First-principles data

Crystal, Space group, System, Functional, Work function Φ [eV]
Sc2HfIn, P4/mmm, "(110) surface, 9.2 Å film", DFT (LDA), 3.26